Calculated properties

Q: What does r2SCAN meta-GGA give for C4CuEr2Fe2NiY2 in P-4m2?
A: The formation energy is -0.4 eV/atom.

Q: What does r2SCAN meta-GGA give for NiTi6N7 in C2/m?
A: The atomic volume is 9 A^3/atom.

Task: estimate the r2SCAN meta-GGA result for Rb3Y2(AsO4)3 in C2/c.
Answer: calculated smallest direct gap 4.94 eV

Task: estimate the DFT (PBEsol) result for a (1 0 3)-oriented surface of FeGaHHf in P4/nmm.
Answer: workfunction 4.3 eV

Q: What does r2SCAN+D4 give for the (110) surface of LiCdBi in F-43m?
A: The valence band maximum below the vacuum level is 4.4 eV.

Q: What does HSE06 hybrid DFT give for CuO4Y2 in Cmce?
A: The calculated band gap is 2.9 eV.

Task: estimate the DFT (PBEsol) result for the (11-20) surface of Co8AlSi4 in R-3m.
Answer: workfunction 5.0 eV

Q: What does r2SCAN meta-GGA give for AuMnSi2 in Amm2?
A: The crystallographic density Dx is 8.49 g/cm³, the energy relative to the most stable decomposition products is 242 meV/atom, the cohesive energy is 3.96 eV/atom and the total DOS at the Fermi energy is 0.36 per eV per atom.